DFT results

Task: estimate the DFT-PBEsol result for yttrium at the strontium position (site 1 of 2) in Ag2F2SeSr2Te (#99) (substituted fraction x = 1/8).
Answer: ΔE_sub 1.31 eV

Task: estimate the rMS-RPBEl result for a (11-20) slab of Br6SnZr (#148) (thickness t = 17.1 Å).
Answer: calculated electronic band gap 1.86 eV

Task: estimate the DFT-r2SCAN result for F6RaW (#166).
Answer: mean atomic volume 15.7 A^3/atom

Q: What does DFT (LDA) give for niobium at the titanium position (site 3 of 4) in Ga11Ti4Zn (#99) (with 25% niobium)?
A: The DOS near EF (about ±0.4 eV) is 0.304 states/eV per atom.

Q: What does vdW-DF2 give for a (1 1 0) slab of Ge2Lu2O7 (#12) (thickness t = 16.1 Å)?
A: The valence band maximum below the vacuum level is 6.98 eV.

Q: What does DFT (LDA) give for Al5Co4V (#123)?
A: The DOS near EF (about ±0.2 eV) is 0.500 states/eV per atom.

Q: What does HISS+SOC give for a (0 1 0) slab of Hg3S2Se (#36) (thickness t = 10.9 Å)?
A: The calculated lowest direct band-gap energy E_dir is 1.560 eV.

Q: What does DFT-PBEsol give for Mn2ZnO6 (P-31m)?
A: The magnetic moment per atom is 0.44 μ_B/atom.